Calculated properties

According to PBEsol + Boltzmann transport with a constant mean free path, Zr5InPb3 [P63/mcm, No. 193] (r2SCAN-optimized geometry) (remark: not checked against measurements) has a transverse orbital magnetoresistance Δρ/ρ (averaged over three axes, with field times mean free path at 100 T nm) of 4.7 %, a transverse orbital magnetoresistance Δρ/ρ (averaged over three axes, with field times mean free path at 1000 T nm) of 79 %, a longitudinal orbital magnetoresistance Δρ/ρ (averaged over three axes, with field times mean free path at 100 T nm) of 2.2 % and a longitudinal orbital magnetoresistance Δρ/ρ (averaged over three axes, with field times mean free path at 1000 T nm) of 26 %.

At the PBEsol + Boltzmann transport with a constant mean free path level, MoBe12 [I4/mmm, No. 139] (r2SCAN-optimized geometry) (remark: not checked against measurements) shows a transverse orbital magnetoresistance Δρ/ρ (averaged over three axes, with field times mean free path at 100 T nm) of 2.8 %, a transverse orbital magnetoresistance Δρ/ρ (averaged over three axes, with field times mean free path at 1000 T nm) of 68 %, a longitudinal orbital magnetoresistance Δρ/ρ (averaged over three axes, with field times mean free path at 100 T nm) of 1.2 % and a longitudinal orbital magnetoresistance Δρ/ρ (averaged over three axes, with field times mean free path at 1000 T nm) of 18 %.

According to r2SCAN + Boltzmann transport with a constant mean free path, BaPd2P2 [P4/mmm, No. 123] (r2SCAN-optimized geometry) (remark: not checked against measurements) has a transverse orbital magnetoresistance Δρ/ρ (averaged over three axes, with field times mean free path at 100 T nm) of 0.39 %, a transverse orbital magnetoresistance Δρ/ρ (averaged over three axes, with field times mean free path at 1000 T nm) of 12 %, a longitudinal orbital magnetoresistance Δρ/ρ (averaged over three axes, with field times mean free path at 100 T nm) of 0.10 % and a longitudinal orbital magnetoresistance Δρ/ρ (averaged over three axes, with field times mean free path at 1000 T nm) of 2.2 %.

According to PBEsol + Boltzmann transport with a constant mean free path, BaIrIn2 [Cmcm] (r2SCAN structure, axes a < c < b) (remark: not checked against measurements) has a transverse orbital magnetoresistance Δρ/ρ (averaged over three axes, with field times mean free path at 100 T nm) of 2.9 %, a transverse orbital magnetoresistance Δρ/ρ (averaged over three axes, with field times mean free path at 1000 T nm) of 64 %, a longitudinal orbital magnetoresistance Δρ/ρ (averaged over three axes, with field times mean free path at 100 T nm) of 1.2 % and a longitudinal orbital magnetoresistance Δρ/ρ (averaged over three axes, with field times mean free path at 1000 T nm) of 21 %.

At the LAK + Boltzmann transport with a constant mean free path level, La2NiGa10 [I4/mmm, No. 139] (r2SCAN-optimized geometry) (remark: not checked against measurements) shows a transverse orbital magnetoresistance Δρ/ρ (averaged over three axes, with field times mean free path at 100 T nm) of 9.5 %, a transverse orbital magnetoresistance Δρ/ρ (averaged over three axes, with field times mean free path at 1000 T nm) of 220 %, a longitudinal orbital magnetoresistance Δρ/ρ (averaged over three axes, with field times mean free path at 100 T nm) of 4.5 % and a longitudinal orbital magnetoresistance Δρ/ρ (averaged over three axes, with field times mean free path at 1000 T nm) of 37 %.

At the HSE06 + Boltzmann transport with a constant mean free path level, Ca3Al2Ge2 [Immm] (r2SCAN structure, axes a < b < c) (remark: not checked against measurements) shows a transverse orbital magnetoresistance Δρ/ρ (averaged over three axes, with field times mean free path at 100 T nm) of 0.60 %, a transverse orbital magnetoresistance Δρ/ρ (averaged over three axes, with field times mean free path at 1000 T nm) of 28 %, a longitudinal orbital magnetoresistance Δρ/ρ (averaged over three axes, with field times mean free path at 100 T nm) of 0.36 % and a longitudinal orbital magnetoresistance Δρ/ρ (averaged over three axes, with field times mean free path at 1000 T nm) of 12 %.

According to LAK + Boltzmann transport with a constant mean free path, T2-V5SiB2 (r2SCAN-optimized geometry) (remark: not checked against measurements) has a transverse orbital magnetoresistance Δρ/ρ (averaged over three axes, with field times mean free path at 100 T nm) of 2.0 %, a transverse orbital magnetoresistance Δρ/ρ (averaged over three axes, with field times mean free path at 1000 T nm) of 53 %, a longitudinal orbital magnetoresistance Δρ/ρ (averaged over three axes, with field times mean free path at 100 T nm) of 0.67 % and a longitudinal orbital magnetoresistance Δρ/ρ (averaged over three axes, with field times mean free path at 1000 T nm) of 11 %.

At the HSE06 + Boltzmann transport with a constant mean free path level, CrB-type ZrPt (structure optimized with r2SCAN, axes chosen so that b > c > a) (remark: not checked against measurements; the lattice has imaginary phonons at 295 K in one or more functionals) shows a transverse orbital magnetoresistance Δρ/ρ (averaged over three axes, with field times mean free path at 100 T nm) of 1.6 %, a transverse orbital magnetoresistance Δρ/ρ (averaged over three axes, with field times mean free path at 1000 T nm) of 34 %, a longitudinal orbital magnetoresistance Δρ/ρ (averaged over three axes, with field times mean free path at 100 T nm) of 0.75 % and a longitudinal orbital magnetoresistance Δρ/ρ (averaged over three axes, with field times mean free path at 1000 T nm) of 13 %.

According to r2SCAN+SOC + Boltzmann transport with a constant mean free path, L10 PtZn [P4/mmm, No. 123] (r2SCAN-optimized geometry) (remark: not checked against measurements) has a transverse orbital magnetoresistance Δρ/ρ (averaged over three axes, with field times mean free path at 100 T nm) of 0.32 %, a transverse orbital magnetoresistance Δρ/ρ (averaged over three axes, with field times mean free path at 1000 T nm) of 16 %, a longitudinal orbital magnetoresistance Δρ/ρ (averaged over three axes, with field times mean free path at 100 T nm) of 0.050 % and a longitudinal orbital magnetoresistance Δρ/ρ (averaged over three axes, with field times mean free path at 1000 T nm) of 1.6 %.

According to PBEsol + Boltzmann transport with a constant mean free path, SrHgPb [P63mc, No. 186] (r2SCAN-optimized geometry) (remark: not checked against measurements) has a transverse orbital magnetoresistance Δρ/ρ (averaged over three axes, with field times mean free path at 100 T nm) of 4.5 %, a transverse orbital magnetoresistance Δρ/ρ (averaged over three axes, with field times mean free path at 1000 T nm) of 140 %, a longitudinal orbital magnetoresistance Δρ/ρ (averaged over three axes, with field times mean free path at 100 T nm) of 1.7 % and a longitudinal orbital magnetoresistance Δρ/ρ (averaged over three axes, with field times mean free path at 1000 T nm) of 22 %.

According to PBEsol + Boltzmann transport with a constant mean free path, Ca3Tl5 [Cmcm, No. 63] (crystal structure from r2SCAN, cell edges b, a, c in order of increasing length) (remark: not checked against measurements) has a transverse orbital magnetoresistance Δρ/ρ (averaged over three axes, with field times mean free path at 100 T nm) of 4.9 %, a transverse orbital magnetoresistance Δρ/ρ (averaged over three axes, with field times mean free path at 1000 T nm) of 81 %, a longitudinal orbital magnetoresistance Δρ/ρ (averaged over three axes, with field times mean free path at 100 T nm) of 2.4 % and a longitudinal orbital magnetoresistance Δρ/ρ (averaged over three axes, with field times mean free path at 1000 T nm) of 30 %.

At the PBEsol + Boltzmann transport with a constant mean free path level, LuPb3 [Pm-3m, No. 221] (r2SCAN-optimized geometry) (remark: not checked against measurements) shows a transverse orbital magnetoresistance Δρ/ρ (averaged over three axes, with field times mean free path at 100 T nm) of 3.0 %, a transverse orbital magnetoresistance Δρ/ρ (averaged over three axes, with field times mean free path at 1000 T nm) of 57 %, a longitudinal orbital magnetoresistance Δρ/ρ (averaged over three axes, with field times mean free path at 100 T nm) of 2.2 % and a longitudinal orbital magnetoresistance Δρ/ρ (averaged over three axes, with field times mean free path at 1000 T nm) of 31 %.

At the HSE06 + Boltzmann transport with a constant mean free path level, L12 LaPb3 [Pm-3m] (r2SCAN structure) (remark: not checked against measurements) shows a transverse orbital magnetoresistance Δρ/ρ (averaged over three axes, with field times mean free path at 100 T nm) of 2.8 %, a transverse orbital magnetoresistance Δρ/ρ (averaged over three axes, with field times mean free path at 1000 T nm) of 53 %, a longitudinal orbital magnetoresistance Δρ/ρ (averaged over three axes, with field times mean free path at 100 T nm) of 2.0 % and a longitudinal orbital magnetoresistance Δρ/ρ (averaged over three axes, with field times mean free path at 1000 T nm) of 35 %.

According to LAK + Boltzmann transport with a constant mean free path, ScRuP [P-62m, No. 189] (r2SCAN-optimized geometry) (remark: not checked against measurements) has a transverse orbital magnetoresistance Δρ/ρ (averaged over three axes, with field times mean free path at 100 T nm) of 0.47 %, a transverse orbital magnetoresistance Δρ/ρ (averaged over three axes, with field times mean free path at 1000 T nm) of 31 %, a longitudinal orbital magnetoresistance Δρ/ρ (averaged over three axes, with field times mean free path at 100 T nm) of 0.33 % and a longitudinal orbital magnetoresistance Δρ/ρ (averaged over three axes, with field times mean free path at 1000 T nm) of 19 %.

According to r2SCAN + Boltzmann transport with a constant mean free path, HfAu3 [Pmmn, No. 59] (structure optimized with r2SCAN, axes chosen so that b > c > a) (remark: not checked against measurements) has a transverse orbital magnetoresistance Δρ/ρ (averaged over three axes, with field times mean free path at 100 T nm) of 1.8 %, a transverse orbital magnetoresistance Δρ/ρ (averaged over three axes, with field times mean free path at 1000 T nm) of 38 %, a longitudinal orbital magnetoresistance Δρ/ρ (averaged over three axes, with field times mean free path at 100 T nm) of 0.87 % and a longitudinal orbital magnetoresistance Δρ/ρ (averaged over three axes, with field times mean free path at 1000 T nm) of 14 %.

According to HSE06 + Boltzmann transport with a constant mean free path, TaRhTe4 [Pmn21, No. 31] (structure optimized with r2SCAN, axes chosen so that c > b > a) (remark: not checked against measurements; without dispersion, so weakly bound layers or chains may lie too far apart; its Fermi surface is small, so slight doping could change this greatly; this method found a gap on its coarse mesh, which may be false) has a transverse orbital magnetoresistance Δρ/ρ (averaged over three axes, with field times mean free path at 100 T nm) of 7.0 %, a transverse orbital magnetoresistance Δρ/ρ (averaged over three axes, with field times mean free path at 1000 T nm) of 210 %, a longitudinal orbital magnetoresistance Δρ/ρ (averaged over three axes, with field times mean free path at 100 T nm) of 2.6 % and a longitudinal orbital magnetoresistance Δρ/ρ (averaged over three axes, with field times mean free path at 1000 T nm) of 12 %.